Crystal; Space group; Case; experiment; Method; Result
CsSc₄Fe₂Te₂; P4/mmm, No. 123; -; -; DFT-r2SCAN; "ρ_calc 4.64 g/cm3; E_hull (compound itself excluded from the hull) 67 meV atom⁻¹; cohesive energy Ec 4.07 eV atom⁻¹; DOS(EF) 0.40 per eV per atom"
ReAsTeO₇; Pc, No. 7; -; -; r2SCAN+rVV10; "ρ_calc 5.24 g/cm3; E_hull (compound itself excluded from the hull) 26 meV atom⁻¹; cohesive energy Ec 4.76 eV atom⁻¹"
Na₇O₂(PO₄); P2₁, No. 4; -; -; DFT-r2SCAN; "ρ_calc 2.53 g/cm3; E_hull (compound itself excluded from the hull) 27 meV atom⁻¹; cohesive energy Ec 3.91 eV atom⁻¹"
CsAgPaSbSe2; Cmcm; -; -; DFT-r2SCAN; "ρ_calc 6.30 g/cm3; E_hull (compound itself excluded from the hull) 47 meV atom⁻¹; cohesive energy Ec 3.97 eV atom⁻¹"
corundum-type titanium(III) oxide; R3̄c, No. 167; -; density = 4.49 g/cm³ (corundum), cohesive energy = 6.7 eV per atom (heat of atomization of crystalline solid); DFT-r2SCAN; "ρ_calc 4.63 g/cm3; E_hull (compound itself excluded from the hull) -21 meV atom⁻¹; cohesive energy Ec 6.74 eV atom⁻¹; DOS(EF) 0.22 per eV per atom"
Sc₃Hf₂TiC₄; P3̄m1, No. 164; -; -; DFT-r2SCAN; "ρ_calc 6.53 g/cm3; E_hull (compound itself excluded from the hull) 29 meV atom⁻¹; cohesive energy Ec 6.79 eV atom⁻¹; DOS(EF) 0.34 per eV per atom"
TaPt₇; P6̄m2, No. 187; -; -; DFT-r2SCAN; "ρ_calc 20.71 g/cm3; E_hull (compound itself excluded from the hull) 131 meV atom⁻¹; cohesive energy Ec 6.31 eV atom⁻¹; DOS(EF) 0.98 per eV per atom"
Y₇AlW₈O₃₂; Fmm2, No. 42; -; -; r2SCAN+U; "ρ_calc 7.33 g/cm3; E_hull (compound itself excluded from the hull) 79 meV atom⁻¹"
YbBe11Se12; P31m; -; -; DFT-HSE06; "ρ_calc 4.46 g/cm3; E_hull (compound itself excluded from the hull) 85 meV atom⁻¹"
Mg₂Ga₂O₃; R3̄m, No. 166; -; -; DFT-r2SCAN; "ρ_calc 4.40 g/cm3; E_hull (compound itself excluded from the hull) 276 meV atom⁻¹; cohesive energy Ec 4.45 eV atom⁻¹"
CsNb₁₃Bi₂; P4/nmm, No. 129; no spin; -; r2SCAN+rVV10; "ρ_calc 7.65 g/cm3; cohesive energy Ec 5.91 eV atom⁻¹; DOS(EF) 1.037 per eV per atom"
Sr2OF2; P-3m1; -; -; DFT-r2SCAN; "ρ_calc 4.60 g/cm3; E_hull (compound itself excluded from the hull) 53 meV atom⁻¹; cohesive energy Ec 5.32 eV atom⁻¹"
NbSbO4; C2/c; -; NbSbO4 (stibiocolumbite, Pna21): density = 5.68 g/cm³ (calculated from unit cell, X-ray); DFT-r2SCAN; "ρ_calc 5.84 g/cm3; E_hull (compound itself excluded from the hull) 107 meV atom⁻¹; cohesive energy Ec 5.58 eV atom⁻¹"
NaV₂O₅; Pmmn, No. 59; -; NaV2O5 (α', Pmn21): density = 3.42 g/cm³ (directly measured density); DFT-r2SCAN; "ρ_calc 3.51 g/cm3; E_hull (compound itself excluded from the hull) -17 meV atom⁻¹; cohesive energy Ec 5.65 eV atom⁻¹"
Cs2Sn2O3; I213; -; Cs2Sn2O3 (orthorhombic, Pnma): density = 4.84 g/cm³; DFT-r2SCAN; "ρ_calc 4.98 g/cm3; E_hull (compound itself excluded from the hull) 10 meV atom⁻¹; cohesive energy Ec 3.89 eV atom⁻¹"
Mg₃GeTe; R3̄m, No. 166; -; -; r2SCAN+rVV10; "ρ_calc 3.50 g/cm3; E_hull (compound itself excluded from the hull) 35 meV atom⁻¹; cohesive energy Ec 2.99 eV atom⁻¹"
Ag₇Cu₈Al₁₆S₃₂Br; Cmm2, No. 35; -; -; DFT-r2SCAN; "ρ_calc 3.66 g/cm3; E_hull (compound itself excluded from the hull) 73 meV atom⁻¹; cohesive energy Ec 4.07 eV atom⁻¹"
V3CrRe5Al; I4/mmm; -; -; DFT-r2SCAN; "ρ_calc 14.11 g/cm3; cohesive energy Ec 6.16 eV atom⁻¹; DOS(EF) 0.412 per eV per atom"
tungsten sulfoselenide; P3̄m1, No. 164; -; -; r2SCAN+D4; "ρ_calc 8.37 g/cm3; E_hull (compound itself excluded from the hull) 11 meV atom⁻¹"
Mg₉Zn₂As₄Te₅; I4̄m2, No. 119; -; -; r2SCAN+rVV10; "ρ_calc 3.87 g/cm3; E_hull (compound itself excluded from the hull) 59 meV atom⁻¹; cohesive energy Ec 2.98 eV atom⁻¹"
In₆AlAs₇; Cm, No. 8; -; -; r2SCAN+rVV10; "ρ_calc 5.40 g/cm3; E_hull (compound itself excluded from the hull) 5 meV atom⁻¹; cohesive energy Ec 3.32 eV atom⁻¹"
Pb₃Zr₁₂O₁₀; Fm3̄m, No. 225; -; -; DFT-r2SCAN; "ρ_calc 7.99 g/cm3; E_hull (compound itself excluded from the hull) 117 meV atom⁻¹; cohesive energy Ec 6.49 eV atom⁻¹; DOS(EF) 0.44 per eV per atom"
Li2Mg2O3; R-3m; -; -; DFT-r2SCAN; "ρ_calc 3.04 g/cm3; E_hull (compound itself excluded from the hull) 27 meV atom⁻¹; cohesive energy Ec 4.68 eV atom⁻¹"
Ti₅Al₃N₃; P3m1, No. 156; -; -; r2SCAN+rVV10; "ρ_calc 4.31 g/cm3; E_hull (compound itself excluded from the hull) 61 meV atom⁻¹; cohesive energy Ec 5.87 eV atom⁻¹; DOS(EF) 0.53 per eV per atom"
Mo₃₂O₄₇; C2, No. 5; -; -; r2SCAN+U; "ρ_calc 6.63 g/cm3; E_hull (compound itself excluded from the hull) 26 meV atom⁻¹"
CsAuTe; R-3; -; -; r2SCAN+rVV10; "ρ_calc 6.00 g/cm3; E_hull (compound itself excluded from the hull) 127 meV atom⁻¹; cohesive energy Ec 3.01 eV atom⁻¹"
Ni₆GaTe₂; Cmmm, No. 65; -; -; DFT-r2SCAN; "ρ_calc 8.72 g/cm3; E_hull (compound itself excluded from the hull) 132 meV atom⁻¹; cohesive energy Ec 4.04 eV atom⁻¹; DOS(EF) 0.64 per eV per atom"
Rh₂FeAl; Fm3̄m, No. 225; -; -; DFT-r2SCAN; "ρ_calc 8.99 g/cm3; E_hull (compound itself excluded from the hull) -10 meV atom⁻¹; cohesive energy Ec 5.51 eV atom⁻¹; DOS(EF) 0.95 per eV per atom"
LaAcCoAlO₆; F4̄3m, No. 216; -; -; DFT-r2SCAN; "ρ_calc 8.14 g/cm3; E_hull (compound itself excluded from the hull) 8 meV atom⁻¹; cohesive energy Ec 6.35 eV atom⁻¹"
Y₆Hf₅N₉; R3̄m, No. 166; -; -; DFT-r2SCAN; "ρ_calc 8.88 g/cm3; E_hull (compound itself excluded from the hull) 33 meV atom⁻¹; cohesive energy Ec 6.74 eV atom⁻¹; DOS(EF) 0.26 per eV per atom"
CdSe₃I₂; P1̄, No. 2; -; -; DFT-r2SCAN; "ρ_calc 4.55 g/cm3; E_hull (compound itself excluded from the hull) 29 meV atom⁻¹; cohesive energy Ec 2.19 eV atom⁻¹"
Re₃Ge₇; Cmcm, No. 63; -; -; DFT-r2SCAN; "ρ_calc 10.98 g/cm3; E_hull (compound itself excluded from the hull) 31 meV atom⁻¹; cohesive energy Ec 4.95 eV atom⁻¹; DOS(EF) 0.16 per eV per atom"